| crystal | space group | case | method | remark | E_surf [J/m²] |
|---|---|---|---|---|---|
| orthorhombic ZnMg2O3 | No. 40 | (010) slab, 4.0 Å film | MS1 | doubtful: it includes the strain energy of another functional's geometry | 0.91 |
| Sc2C | P-3m1 | (11-20) surface, 6.6 Å film | HSEsol | doubtful: it includes the strain energy of another functional's geometry | 1.71 |
| CrGdO4 zircon | - | (110) slab, 10.1 Å film | MACE-MPA-0 (machine-learned potential) | - | 0.72 |
| cubic PdPtHfMg | No. 216 | (110) slab, 11.4 Å film | r²SCAN+SOC | doubtful: it includes the strain energy of another functional's geometry | 1.50 |